crystal; symmetry; case; method; remark; result; experiment
diaboleite (H4Pb2CuO4Cl2); -; neutral Vac_O, supercell of 26 atoms; GGA-PBEsol; doubtful; "total spin moment ms of the cell 2 μB; largest atomic spin magnetic moment 0.601 μB"; -
intermetallic Sc3In; -; slab cut parallel to the (111) plane, t ≈ 8 Å, outermost In atoms replaced with Cd; LDA; -; mean density of states in a window of roughly ±0.2 eV centred on EF 1.722 states/eV per atom; -
CoNiGeSi; Pmc2_1, no. 26; -; GGA-PBEsol; -; mean density of states in a window of roughly ±0.2 eV centred on EF 0.356 states/eV per atom; -
FeTeS; Pmn2_1, no. 31; -; RPBE; -; "calculated maximum gap around the Fermi energy 0.260 eV; calculated energy separation between the highest filled and lowest empty states 0.260 eV"; -
ferroelectric orthorhombic hafnia; -; -; TPSS; -; calculated energy band gap 4.4 eV; HfO2 (phase not stated): band gap = 6.0 eV (gate dielectric)
ordered Sc0.8Al0.2N; C2/m, no. 12; neutral Vac_Sc (site 1 of 2), supercell of 30 atoms; GGA-PBE; doubtful; "total spin moment ms of the cell 0.415 μB; largest atomic spin magnetic moment 0.066 μB"; -
SrRh2; Fd-3m; -; optB88-vdW; -; mean density of states in a window of roughly ±0.4 eV centred on EF 1.254 states/eV per atom; -
FeAs2; Pnnm; (010) surface, 14.7 Å film; GGA-PBE; -; electron work function 4.8 eV; -
intermetallic IrCo(11-20) surface; R-3m, no. 166; thickness t = 5.2 Å; LDA; -; surface energy per unit area 3.3 J m-2; -
InCu3O2; R-3m; Zn substituting for In, 1 in 4; GGA-PBEsol; -; "a 5.720 angstrom; unit-cell parameter c 9.401 angstrom; mean dopant-site bond length (CN = 2) 1.983 angstrom; relative change in volume per atom -4.232 %"; -
Cd2SSe; P3m1; neutral Cd vacancy (next to 3 S and 1 Se), 36-atom cell, from the pure elements; GGA-PBE; doubtful: it includes the strain energy of another functional's geometry; formation energy E_f 3.3 eV; -
2H-indium arsenide; -; neutral Ar_i, supercell of 36 atoms; r²SCAN; -; max. displacement of host atoms 0.166 angstrom; -
Ge2Si; C2/m, no. 12; -; PET-OMAD-S (machine-learned potential); -; mean atomic volume 22 Å³/atom; -
SnSi2C3; Imm2; P substituting for C (4-fold site), 1 in 15; LDA; -; "calculated maximum gap around the Fermi energy 0.652 eV; calculated energy separation between the highest filled and lowest empty states 0.000 eV"; -
Sn3PbS2Se2; -; isolated sheet; r²SCAN; doubtful; conduction band minimum below the vacuum level 2.8 eV; -
CoNiPt6Si8 (cobalt nickel platinum silicide); Cm, no. 8; -; AM05; doubtful: it includes the strain energy of another functional's geometry; ΔHf -0.7 eV/atom; -